Calculations on Ba2Cu3NiP8 in P-4m2 with DFT-LDA (remark: doubtful: it includes the strain energy of another functional's geometry) yield a ΔH_mix relative to BaNi2P4 (I4/mmm) and BaCu2P4 (I4/mmm) of -15.59 meV/atom.